DFT results

| Compound | Space group | System | Functional | Remark | Result | expt. |
|---|---|---|---|---|---|---|
| Ba₂GeI₆ | R3̄m | - | optPBE-vdW | - | frequency of the lowest Γ-point optical mode (negative values denote imaginary frequencies) -60.64 1/cm | - |
| TaPtAl | F-43m | - | LDA | - | frequency of the lowest Γ-point optical mode (negative values denote imaginary frequencies) 185.1 1/cm | - |
| CuHg₂SbS₄ | I4̄2m | - | PBEsol | - | frequency of the lowest Γ-point optical mode (negative values denote imaginary frequencies) 28.53 1/cm | - |
| Al₂Ga₃As₄Sb | R3m | keeping the Ga₃Al₂P₄Sb lattice | PET-OMAD-S (machine-learned potential) | - | frequency of the lowest Γ-point optical mode (negative values denote imaginary frequencies) 32.05 1/cm | - |
| GaAg₂Ce | Fm3̄m | - | r2SCAN | - | frequency of the lowest Γ-point optical mode (negative values denote imaginary frequencies) 83.18 1/cm | - |
| AlCo₂Si₂ | P3̄m1 | - | r2SCAN | - | frequency of the lowest Γ-point optical mode (negative values denote imaginary frequencies) 221.7 1/cm | - |
| Al4PAs3 | Pmm2 | - | AM05 | - | frequency of the lowest Γ-point optical mode (negative values denote imaginary frequencies) 85.80 1/cm | - |
| AuPd₂La | P4/mmm | - | PBEsol | - | frequency of the lowest Γ-point optical mode (negative values denote imaginary frequencies) 80.20 1/cm | - |
| FeTa₅ | P4/mmm | -1.2% equibiaxial strain in (100) | PBEsol | - | frequency of the lowest Γ-point optical mode (negative values denote imaginary frequencies) 61.50 1/cm | - |
| La3ZnIn2 | P4/mmm | +2.25% biaxial strain in the (001) plane, other dimensions held | HSE06 | - | frequency of the lowest Γ-point optical mode (negative values denote imaginary frequencies) 56.08 1/cm | - |
| calcium selenate | I4̄ | - | MACE-MPA-0 (machine-learned potential) | doubtful: it relaxed to a cell whose proportions differ from the given one's by over 8% | frequency of the lowest Γ-point optical mode (negative values denote imaginary frequencies) 57.70 1/cm | - |
| Mn₂LiIO₆ | R3 | - | SevenNet-0 (machine-learned potential) | - | frequency of the lowest Γ-point optical mode (negative values denote imaginary frequencies) -98.50 1/cm | - |
| ZrTi2MoGe2 | P4mm | - | PET-OMat-S (machine-learned potential) | - | frequency of the lowest Γ-point optical mode (negative values denote imaginary frequencies) 92.74 1/cm | - |
| ZnHgMg₂S₄ | R3m | - | PET-MAD-S 1.6+D3(BJ) (machine-learned potential) | - | frequency of the lowest Γ-point optical mode (negative values denote imaginary frequencies) 24.69 1/cm | - |
| Cd₃MgSeTe₃ | R3m | - | r2SCAN | - | frequency of the lowest Γ-point optical mode (negative values denote imaginary frequencies) 24.74 1/cm | - |
| Nb₂ScLuO₈ | I4̄m2 | - | MACE-MPA-0 (machine-learned potential) | - | frequency of the lowest Γ-point optical mode (negative values denote imaginary frequencies) -79.33 1/cm | - |
| AgYS₂ | C2 | - | PET-OMAD-S (machine-learned potential) | - | frequency of the lowest Γ-point optical mode (negative values denote imaginary frequencies) 58.24 1/cm | - |
| ZnHg₄Se₅ | R3m | - | PBEsol | - | frequency of the lowest Γ-point optical mode (negative values denote imaginary frequencies) 18.08 1/cm; isotropic average of the lattice thermal conductivity tensor at room temperature in the absence of isotopic disorder 0.939 W/m·K | - |
| BeRbCl₃ | Cmc2₁ | +2.4% strain along the [001] axis, no transverse cell relaxation | PBEsol | - | frequency of the lowest Γ-point optical mode (negative values denote imaginary frequencies) 31.23 1/cm; average high-frequency dielectric constant 2.521; directionally averaged long-wavelength refractive index 1.588 | - |
| SnPtLuLi | F4̄3m | - | MACE-MPA-0 (machine-learned potential) | - | frequency of the lowest Γ-point optical mode (negative values denote imaginary frequencies) 116.0 1/cm | - |
| Zn₃Be₂Se₃Te₂ | R3m | - | MACE-MPA-0+D3(BJ) (machine-learned potential) | - | frequency of the lowest Γ-point optical mode (negative values denote imaginary frequencies) 34.79 1/cm | - |
| ceria (ceric oxide) | - | -1% equibiaxial strain in (001) | r2SCAN | - | frequency of the lowest Γ-point optical mode (negative values denote imaginary frequencies) 281.8 1/cm; κ_l,avg (300 K) 16.79 W/m·K; κ_L perpendicular to c at room temperature 16.83 W/m·K; lattice thermal conductivity in the c direction at room temperature 16.70 W/m·K; isotropic average of the lattice thermal conductivity tensor at room temperature in the absence of isotopic disorder 16.82 W/m·K | unstrained CeO2 (Fm-3m): thermal conductivity 12.1 W/(m K) (typical insulator ceramic), thermal conductivity 11.5 W/(m K) (ceramic, 310.9 K, bulk density 6.20 g/cm3); unstrained CeO2 (fluorite, Fm-3m): thermal conductivity 12 W/(m K) |
| BaIn2 | Imma | -1.5% biaxial strain in the (001) plane | MACE-MPA-0 (machine-learned potential) | - | frequency of the lowest Γ-point optical mode (negative values denote imaginary frequencies) 51.84 1/cm | - |
| Mg2Zn2SSe3 | P3m1 | +2% uniaxial strain along [11-20] | PBEsol | - | frequency of the lowest Γ-point optical mode (negative values denote imaginary frequencies) 36.29 1/cm; average high-frequency dielectric constant 5.780; directionally averaged long-wavelength refractive index 2.404 | - |